Simulation summary

B3InNP3 [Pm], under an applied pressure of 6 GPa | GGA-PBEsol | reflectance at 589 nm 39.95 % | real part of the complex refractive index at 193 nm 1.611 | extinction coefficient k at 193 nm 2.332
Ge2TaV2 [P4/mbm] | r²SCAN | reflectance at 589 nm 51.90 % | real part of the complex refractive index at 589 nm 3.118 | real part of the complex refractive index at 193 nm 2.268 | extinction coefficient k at 193 nm 2.588
AuGaSc [P-6m2] | revTPSS | reflectance at 589 nm 48.83 % | real part of the complex refractive index at 589 nm 2.566 | extinction coefficient k at 589 nm 2.710 | real part of the complex refractive index at 193 nm 1.381 | extinction coefficient k at 193 nm 2.148
AlO3Ti [Pnma] | BEEF-vdW | reflectance at 589 nm 12.33 % | real part of the complex refractive index at 589 nm 2.067 | extinction coefficient k at 589 nm 0.157 | real part of the complex refractive index at 193 nm 2.289 | extinction coefficient k at 193 nm 1.433
C3SiTaV5 [P3m1] | r²SCAN | reflectance at 589 nm 54.27 % | real part of the complex refractive index at 589 nm 3.126 | extinction coefficient k at 589 nm 3.213 | real part of the complex refractive index at 193 nm 1.701 | extinction coefficient k at 193 nm 2.500
Sn3Te [P4/mmm] | WC | reflectance at 589 nm 82.77 % | real part of the complex refractive index at 589 nm 1.757 | extinction coefficient k at 589 nm 5.760 | real part of the complex refractive index at 193 nm 0.824 | extinction coefficient k at 193 nm 2.144
C2Si5Sn [Pmm2], [010]–[100] shear strain: +1.8% | r²SCAN | reflectance at 589 nm 57.19 % | real part of the complex refractive index at 589 nm 3.630 | extinction coefficient k at 589 nm 3.533 | real part of the complex refractive index at 193 nm 1.038 | extinction coefficient k at 193 nm 2.613
GeS3Sn [P-31m], keeping the SnGeSe3 lattice | r2SCAN+rVV10 | reflectance at 589 nm 28.75 % | real part of the complex refractive index at 589 nm 3.118 | extinction coefficient k at 589 nm 0.739 | real part of the complex refractive index at 193 nm 1.663 | extinction coefficient k at 193 nm 2.090